Calculated properties

Q: What does r2SCAN+rVV10 on rescaled rev-vdW-DF2 geometries give for Ru substituting for one Al atom at a depth of 5.5 Å in Al-terminated γ-TiAl(110) (indexed on the four-atom unit cell) (remark: the same calculation in rev-vdW-DF2 missed its lab check on pure metals; the slab may have a lower magnetic state)?
A: The substitution energy (Ru taken from solid Ru, Al returned to solid Al) is -0.12 eV.

Task: estimate the BEEF-vdW on rescaled rev-vdW-DF2 geometries result for a single substitutional B impurity in the surface plane of Rh(110) (structural relaxation displaces boron from the site) (remark: the same calculation in rev-vdW-DF2 missed its lab check on pure metals).
Answer: substitution energy (B taken from gaseous BH3 minus 3/2 H2, Rh returned to solid Rh) -1.21 eV and segregation energy (from the like site 5.2 Å deep, negative if this site is favored) -1.26 eV